Q: What does DFT (PBEsol) give for CuIr₃ (space group Cmmm) (-2.4% [100] uniaxial strain)?
A: The lattice constant a is 5.186 Å, the lattice constant b is 7.757 Å, the lattice constant c is 2.676 Å, the density is 19.75 g/cm³, the mean distance to the nearest neighbour is 2.593 Å and the shortest distance from Cu to its first shell of neighbours is 2.593 Å.